{"compound": "defect chalcopyrite HgIn2Te4", "method": "DFT (r2SCAN)", "remark": "signs depend on the cell's orientation", "second-order non-linear optical coefficient d14 [pm/V]": 144, "second-order non-linear optical coefficient d31 [pm/V]": -20.6}
{"compound": "orthorhombic SrO3", "space_group": "Aea2, #41", "method": "DFT (r2SCAN)", "remark": "signs depend on the cell's orientation", "second-order non-linear optical coefficient d33 [pm/V]": -3.45, "second-order non-linear optical coefficient d32 [pm/V]": 1.69, "second-order non-linear optical coefficient d31 [pm/V]": 0.55}